We ran r2SCAN on an O atom (bonded to 1 In and 2 Ga; 3.30 Å from the defect) at interstitial H (charge -1; as a hydroxyl; nearest metals Ga at 2.5 Å, Zn at 2.5 Å, Ga at 2.9 Å, Zn at 2.9 Å and Zn at 3.2 Å) in low-density non-crystalline InGaZnO4 (mass density 4.75 g/cm³) (remark: such values missed their lab check; a learned potential made the glass; metals trap two of the electrons, and in HSE06 such forms are almost never as stable as charge +1; includes a lasting rearrangement of the glass) and found that its ¹⁷O C_Q is 6.23 MHz and its ηQ is 0.05.